reduced-density amorphous InGaZnO4 (ρ = 5.53 g cm⁻³), O atom (bonded to 2 In, 1 Ga and 1 Zn; 2.73 Å from the defect) at interstitial H (charge +1; as a hydroxyl; nearest metals Zn at 2.4 Å, Zn at 2.4 Å, Zn at 2.4 Å, Ga at 2.4 Å and In at 2.7 Å) | r2SCAN meta-GGA (remark: not checked against measurements; a learned potential made the glass; without the cell's charged background, about 0.2 eV higher per unit of positive charge; with the core hole its sign may differ) | initial-state O 1s binding-energy shift (relative to its element's mean in the defect-free film) 0.73 eV | initial-state O 1s binding-energy shift (relative to the same atom without the defect) 0.04 eV